DFT results

[r2SCAN+D3(BJ)] AgBiF4 (P4/mmm): calculated bandgap energy = 2.3 eV
[vdW-DF3-opt2] H2 I1 La1 (P-3m1), [11-20]–[0001] shear strain: +5.4%: calculated bandgap energy = 2.1 eV